{"formula": "otherwise Cl-passivated Si(001)-2×1 surface", "case": "reaction H* + H* → H2(g) (recombinative desorption) at the two atoms of one dimer (Ge-H and Ge-H), 2.36 nm² simulation cell", "xc": "rev-vdW-DF2//r2SCAN+rVV10", "remark": "not checked against measurements", "reaction energy (to the separated products) [eV]": 1.18, "reaction energy (to the adsorbed products, before desorption) [eV]": 1.07, "desorption energy of the gaseous product [eV]": 0.11}
{"formula": "amorphous phase of In-Ga-Zn-O with 2:1:1 cation stoichiometry", "case": "Ga atom (bonded to 4 O; 3.20 Å from the defect) at interstitial H (charge -1; as H on metal; nearest metals In at 1.8 Å, Ga at 2.6 Å, Zn at 2.7 Å, Zn at 2.7 Å and In at 2.7 Å)", "xc": "HSE06 on r2SCAN geometries", "remark": "such values missed their lab check; a learned potential made the glass; usually not the lowest form at this charge; includes a lasting rearrangement of the glass; the sign means little, as η is near 1", "quadrupole coupling C_Q of ⁷¹Ga [MHz]": 16.4}
{"formula": "amorphous In2O3 (a-In2O3)", "case": "O atom (bonded to 4 In at 2.14 to 2.28 Å), defect-free, melt-quenched sample 1", "xc": "r²SCAN", "remark": "such values missed their lab check; a learned potential made the glass", "quadrupole coupling C_Q of ¹⁷O [MHz]": -1.59, "field-gradient asymmetry η": 0.49}
{"formula": "TaN", "sg": "P-6m2", "case": "WC-type structure, in shear on (11-22) along [11-2-3], other stresses relaxed", "xc": "r²SCAN", "strain energy (at 21% shear strain) [meV/atom]": 392.7, "strain energy (at 24.5% shear strain) [meV/atom]": 514.6, "strain energy (at 28% shear strain) [meV/atom]": 641.3}